DFT results

r2SCAN meta-GGA gives orthorhombic EuLiO2 (Pnma, No. 62) a K_0 of 110 GPa.
r2SCAN+rVV10 predicts that triclinic As4CuH10O16 (P-1, No. 2) has a K_0 of 38 GPa.
r2SCAN+rVV10 predicts that Nb2WTe6 (C2/m) has a K_0 of 38 GPa.
r2SCAN+rVV10 predicts that triclinic C22H16N2O14 (P-1, No. 2) has a K_0 of 20 GPa.
r2SCAN+rVV10 predicts that hexagonal Cl8Cs3Nb (P63mc, No. 186) has a K_0 of 14 GPa.
r2SCAN meta-GGA predicts that hexagonal F6PdRb2 (P63mc, No. 186) has a K_0 of 25 GPa.
r2SCAN+rVV10 predicts that MnAsSe4 (C2/m) has a K_0 of 38 GPa.
r2SCAN meta-GGA gives monoclinic S4Se4V5 (C2/m, No. 12) a K_0 of 71 GPa.
r2SCAN+rVV10 predicts that trigonal Fe2Te (P-3m1, No. 164) has a K_0 of 42 GPa.
r2SCAN meta-GGA gives tetragonal AlGeNa (P4/nmm, No. 129) a K_0 of 42 GPa.
r2SCAN meta-GGA predicts that hexagonal InLaZn (P63/mmc, No. 194) has a K_0 of 58 GPa.
r2SCAN+rVV10 predicts that triclinic C16H8Cl2N6NiO4 (P-1, No. 2) has a K_0 of 32 GPa.
r2SCAN meta-GGA predicts that monoclinic ordered IrSn0.75Si0.25 (Pm, No. 6) has a K_0 of 160 GPa.
r2SCAN+U gives FeScIn2O6 (R3) a K_0 of 185 GPa.
r2SCAN meta-GGA gives cubic InPt4Tb (F-43m, No. 216) a K_0 of 179 GPa.
r2SCAN meta-GGA gives orthorhombic Ir3TaZr2 (Immm, No. 71) a K_0 of 222 GPa.